Calculated properties

At the r2SCAN meta-GGA level, rhombohedral Ba2MnReO6 (barium manganese rhenium oxide) [R-3m] shows a mean atomic volume of 14 Å3/atom. At the r²SCAN+rVV10 level, hexagonal YPtAs (yttrium platinum arsenide) [P63/mmc] shows a mean atomic volume of 20 Å3/atom.